Computed values

formula  symmetry  system  functional  remark  result
SiP2O7  P63/m, hexagonal  conduction-band electrons  r²SCAN with spin–orbit coupling  -  Seebeck coefficient α for a doping density of 1e+18/cm³ at 900 K -554 uV/K; Seebeck coefficient α for a doping density of 1e+19/cm³ at 900 K -358 uV/K; Seebeck coefficient α for a doping density of 1e+20/cm³ at 900 K -174 uV/K
BiTeO4  Cc, monoclinic  -  r²SCAN  -  nearest-neighbour bond length d(Te–O) 1.89 Å; nearest-neighbour bond length d(Bi–O) 2.19 Å
HoBi2O4Cl  P4/mmm  -  r²SCAN  -  electron polaron coupling constant α 1.46; e⁻ polaron binding energy 70 meV; e⁻ polaron eff. mass 0.37 m0; dimensionless Fröhlich hole–phonon coupling constant 2.89; h⁺ polaron binding energy 143 meV; m_pol (holes) 2.0 m0
scheelite-type AgTcO4  I41/a  at 300 K  r²SCAN  -  lattice thermal conductivity κL 0.93 W/(m·K); phonon thermal conductivity of the isotopically pure crystal 0.93 W/(m·K); κ_lat (grain size 100 nm) 0.89 W/(m·K); lattice thermal diffusivity αL 0.39 mm²/s; constant-volume volumetric heat capacity ρc_v 2.36 MJ/(m³ K); mode-heat-capacity-weighted average anharmonic linewidth as a percentage of frequency 6.9
SrLiSb  Pnma, orthorhombic  conduction-band electrons  r²SCAN with spin–orbit coupling  The undoped crystal's own electrons and holes change the coefficient by 10 μV/K or more up to 10¹⁸ per cm³ at 900 K, and the second set's often at heavier doping and lower temperature too. Those values hang on the gap, and on giving electrons and holes the same relaxation time. r2SCAN usually makes a gap too narrow. HSE06 gives these bands a gap of 1.01 eV  peak thermoelectric power factor per relaxation time at 300 K 10 ×10¹⁰ W/(m K² s); peak thermoelectric power factor per relaxation time at 600 K 30 ×10¹⁰ W/(m K² s); peak thermoelectric power factor per relaxation time at 900 K 51 ×10¹⁰ W/(m K² s)
HgH2F14As2  P-1, triclinic  -  r²SCAN+rVV10  -  highest phonon frequency ω_max 3413 cm^-1; highest zone-center longitudinal optical phonon frequency 3411 cm^-1; arithmetic mean of the phonon frequencies 449 cm^-1; Debye temperature θD from the average phonon frequency 861 K; widest phononic band gap 2534 cm^-1; zero-point vibrational energy (ZPVE) 83.5 meV atom⁻¹
RhMgB  P6222, hexagonal  -  r²SCAN  -  phonon energy ħω below which 50% of the resistivity ρ(77 K) arises 14 meV
Y4C3  I-43d, cubic  -  r²SCAN  -  highest phonon frequency ω_max 583 cm^-1; highest zone-center longitudinal optical phonon frequency 583 cm^-1; arithmetic mean of the phonon frequencies 263 cm^-1; Debye temperature θD from the average phonon frequency 505 K; widest phononic band gap 95 cm^-1; zero-point vibrational energy (ZPVE) 49.0 meV atom⁻¹
spinel MgRh2O4  Fd-3m  holes  HSE06 with spin–orbit coupling  -  Seebeck coefficient α for a doping density of 1e+18/cm³ at 300 K 759 uV/K; Seebeck coefficient α for a doping density of 1e+19/cm³ at 300 K 561 uV/K; Seebeck coefficient α for a doping density of 1e+20/cm³ at 300 K 364 uV/K; Seebeck coefficient α for a doping density of 1e+21/cm³ at 300 K 175 uV/K
Ga2NiS4  C2, monoclinic  -  r²SCAN  -  phonon free energy Fph(50 K) 42 meV atom⁻¹; phonon free energy Fph(100 K) 39 meV atom⁻¹; phonon free energy Fph(200 K) 24 meV atom⁻¹; phonon free energy Fph(298 K) 0.0 meV atom⁻¹; phonon free energy Fph(600 K) -116 meV atom⁻¹; phonon free energy Fph(1000 K) -328 meV atom⁻¹
ordered Cd0.5Zn0.5Se0.5S0.5  R3m, rhombohedral  -  r²SCAN  -  maximum squared thickness-shear coupling factor 0.5 %; highest e31,f under substrate clamping 0.15 C m⁻²; maximum piezoelectric energy-harvesting figure of merit (FOM) 0.3 GPa
Pd3P2S8  P-3m1, trigonal  at 300 kelvin  r²SCAN+rVV10  -  intragrain lattice thermal conductivity along a for a grain size of 100 nm 2.2 W/(m·K); intragranular κ_lat along the b axis (grain size 100 nm) 2.2 W/(m·K); κL along c in a single 100 nm grain 1.4 W/(m·K)
Mo2TlO2Cl7  Pmmn, orthorhombic  -  r²SCAN+U+rVV10  -  highest phonon frequency ω_max 1051 cm^-1; highest zone-center longitudinal optical phonon frequency 1051 cm^-1; arithmetic mean of the phonon frequencies 217 cm^-1; Debye temperature θD from the average phonon frequency 417 K; widest phononic band gap 631 cm^-1; zero-point vibrational energy (ZPVE) 40.4 meV atom⁻¹
ordered CdSiAs1.5P0.5  C2, monoclinic  p-type transport  r²SCAN with spin–orbit coupling  -  peak thermoelectric power factor per relaxation time at 300 K 18 ×10¹⁰ W/(m K² s); peak thermoelectric power factor per relaxation time at 600 K 45 ×10¹⁰ W/(m K² s); peak thermoelectric power factor per relaxation time at 900 K 64 ×10¹⁰ W/(m K² s)
ordered W0.75Mo0.25Se1.5S0.5  P3m1, trigonal  -  r²SCAN  signs depend on the cell's orientation  d22 (SHG) -13.6 pm/V; d33 (SHG) -1.12 pm/V; d31 (SHG) -0.24 pm/V
Co3MgBiO8  R-3m, rhombohedral  at 600 kelvin  r²SCAN+U  -  lattice thermal conductivity κL 9.9 W/(m·K); phonon thermal conductivity of the isotopically pure crystal 9.9 W/(m·K); κ_lat (grain size 100 nm) 6.9 W/(m·K); lattice thermal diffusivity αL 2.9 mm²/s; constant-volume volumetric heat capacity ρc_v 3.36 MJ/(m³ K); mode-heat-capacity-weighted average anharmonic linewidth as a percentage of frequency 1.6
BaGa2O4  Cc  at 300 K  r²SCAN  -  median MFP of heat-carrying phonons 30 nm; median group velocity of heat-carrying phonons 2.2 km/s; thermal-conductivity-weighted median phonon lifetime 13 ps
SrTi(PO4)2  C2/c  -  r²SCAN  -  centre of the most intense infrared absorption band 927 cm^-1; integrated intensity of the strongest infrared absorption band 2985 km/mol; IR intensity summed over all modes 14153 km/mol; highest polar longitudinal optical phonon frequency 1194 cm^-1
Al2MgCl8  C2/c, monoclinic  conduction-band electrons  r²SCAN with spin–orbit coupling  -  peak thermoelectric power factor per relaxation time at 300 K 2.8 ×10¹⁰ W/(m K² s); peak thermoelectric power factor per relaxation time at 600 K 7.8 ×10¹⁰ W/(m K² s); peak thermoelectric power factor per relaxation time at 900 K 13 ×10¹⁰ W/(m K² s)
SrNb8O14  Pbam  holes  HSE06 with spin–orbit coupling  -  Seebeck coefficient α for a doping density of 1e+18/cm³ at 900 K -366 uV/K; Seebeck coefficient α for a doping density of 1e+19/cm³ at 900 K 299 uV/K; Seebeck coefficient α for a doping density of 1e+20/cm³ at 900 K 410 uV/K; Seebeck coefficient α for a doping density of 1e+21/cm³ at 900 K 213 uV/K
Co2ZnTe4  Fd-3m, cubic  at 600 kelvin  r²SCAN  -  frequency ω at which the normalized cumulative κL reaches 50% 41 cm^-1; frequency ω at which the normalized cumulative κL reaches 90% 96 cm^-1
Nb2Li8O9  P-1, triclinic  -  r²SCAN  -  ε∞ 3.66; vibrational part of the static dielectric constant 16.1; n 1.91; birefringence Δn 0.057; below-bandgap Fresnel reflectance 0.098; optical polarizability 20.2 Å³ per formula unit
Ruddlesden–Popper Ti2Nd2O5S2  -  conduction-band electrons  HSE  -  Seebeck coefficient α for a doping density of 1e+18/cm³ at 600 K -628 uV/K; Seebeck coefficient α for a doping density of 1e+19/cm³ at 600 K -430 uV/K; Seebeck coefficient α for a doping density of 1e+20/cm³ at 600 K -233 uV/K; Seebeck coefficient α for a doping density of 1e+21/cm³ at 600 K -59 uV/K
monoclinic ScOF  P21/c  electrons  HSE06 with spin–orbit coupling  -  peak thermoelectric power factor per relaxation time at 300 K 17 ×10¹⁰ W/(m K² s); peak thermoelectric power factor per relaxation time at 600 K 32 ×10¹⁰ W/(m K² s); peak thermoelectric power factor per relaxation time at 900 K 36 ×10¹⁰ W/(m K² s)
C2H6BiN9OS  P-1, triclinic  conduction-band electrons  r²SCAN with spin–orbit coupling  -  Seebeck coefficient α for a doping density of 1e+18/cm³ at 600 K -721 uV/K; Seebeck coefficient α for a doping density of 1e+19/cm³ at 600 K -522 uV/K; Seebeck coefficient α for a doping density of 1e+20/cm³ at 600 K -322 uV/K; Seebeck coefficient α for a doping density of 1e+21/cm³ at 600 K -112 uV/K
Mn3MgTe4  P-4m2, tetragonal  -  r²SCAN+rVV10 and PBEsol+U  -  maximum squared thickness-shear coupling factor 0.6 %; highest e31,f under substrate clamping 0.09 C m⁻²; maximum piezoelectric energy-harvesting figure of merit (FOM) 0.11 GPa
Bi2Ca4Te  I-42d, tetragonal  -  r²SCAN+rVV10 and r²SCAN  -  electron polaron coupling constant α 1.22; e⁻ polaron binding energy 27 meV; e⁻ polaron eff. mass 1.2 m0; dimensionless Fröhlich hole–phonon coupling constant 0.690; h⁺ polaron binding energy 15 meV; m_pol (holes) 0.40 m0
SnCu2Te3  Imm2, orthorhombic  -  r²SCAN with spin–orbit coupling  The undoped crystal's own electrons and holes change the coefficient by 10 μV/K or more up to 10²⁰ per cm³ at 300 K, up to 10²⁰ at 600 K and up to 10²¹ at 900 K, and the second set's often at heavier doping and lower temperature too. Those values, of which some even have their sign reversed, hang on the overlap, and on giving electrons and holes the same relaxation time. r2SCAN can close a real gap. HSE06 gives these bands no gap  Seebeck coefficient S (undoped, DOS scattering, 300 K) -11 uV/K; Seebeck coefficient S (undoped, DOS scattering, 600 K) -15 uV/K; Seebeck coefficient S (undoped, DOS scattering, 900 K) -10 uV/K
Fe2CaBa3O9  P63/mmc, hexagonal  at 300 kelvin  r²SCAN+U  -  median MFP of heat-carrying phonons 15 nm; median group velocity of heat-carrying phonons 2.5 km/s; thermal-conductivity-weighted median phonon lifetime 6.0 ps
LaHfTaO6  P-31c  -  r²SCAN  -  lanthanum phonon band centre 114 cm^-1; hafnium phonon band centre 158 cm^-1; tantalum phonon band centre 175 cm^-1; oxygen phonon band centre 434 cm^-1
Y2CoTiO6  P21/c  -  r²SCAN+U and HSE06  -  centre of the most intense infrared absorption band 361 cm^-1; integrated intensity of the strongest infrared absorption band 1456 km/mol; IR intensity summed over all modes 11092 km/mol; highest polar longitudinal optical phonon frequency 716 cm^-1
ThRu  Cmcm  -  PBEsol with spin–orbit coupling  -  resistivity ρa at T = 300 K 26 μΩ·cm; ρ (I ∥ b) at 300 K 87 μΩ·cm; ρ (I ∥ c) at 300 K 25 μΩ·cm